Crystal	Symmetry	Case	Theory	Volume per atom [Å³/atom]
RbPbRhF6	F-43m	-	PET-OMat-S (machine-learned potential)	15.7
Zr2CdAl	P4/mmm	-	PBEsol	19.7
tetragonal YRu2GeSi	I4mm, #107	-	SevenNet-0 (machine-learned potential)	17.5
orthorhombic Ba2PbAsBi	Cmc2_1, #36	-	r2SCAN	39.1
rhombohedral Mg7Se5Te2	R3m, #160	-	PET-OMat-S (machine-learned potential)	29.0
cubic Heusler Mn3Ga	-	at 1.5 GPa	SevenNet-l3i5 (machine-learned potential)	11.7
trigonal Sn2Pb2SSe3	P3m1, #156	at 1.5 GPa	PET-OMAD-S (machine-learned potential)	31.6
tetragonal Ca2HfGeO6	I4/m, #87	-	LDA	11.2
triclinic MgZn3Cd6S2Te8	P1, #1	-	PBEsol	29.9
RuMn3Ag2	Pm	-	PBEsol	14.4
trigonal Ge2Si5C	P3m1, #156	-	r2SCAN	18.1
rhombohedral Co5Pd2Ni	R3m, #160	-	r2SCAN	11.9